At the r2SCAN shifted to the HSE06 gap level, TaScSr₂O₆ (space group P2₁/c, No. 14) shows a direct optical absorption onset E_onset at 1 μm⁻¹ of 5.30 eV, a computed energy difference ΔE (absorption onset minus band gap) of 0.19 eV, a direct optical absorption onset E_onset at 10 μm⁻¹ of 5.58 eV, an optical absorption coefficient for vertical transitions at a wavelength of 589 nm of 0.00 per μm and an ideal solar cell efficiency for a 0.5 μm thick absorber with direct absorption only of 0.0 %.
At the r2SCAN+rVV10 level, CuInPoSe (space group I212121) shows an opaque-surface solar absorptance α_sol of 65 %, a fraction of daylight transmitted by a 10-nm-thick film of 47 %, a width of the hyperbolic region of 0.00 eV and an average interband ε₂ between 800 and 2500 nm of 6.2.